Computed values

crystal; space group; case; theory; remark; result
Sn4SSe3; R-3m; -3.6% uniaxial strain along [1-100]; PET-OMAD-S (machine-learned potential); without LO-TO splitting; maximum zone-center phonon frequency (no LO-TO splitting) 196 cm⁻¹
Sc2InYN4; P2/m, no. 10; -; PBEsol on HSE06 bands+SOC; -; "directionally averaged electron mobility at 300 K 398.8 cm2/V·s; hole mobility μ_h at 300 K (averaged over directions) 123.0 cm2/V·s"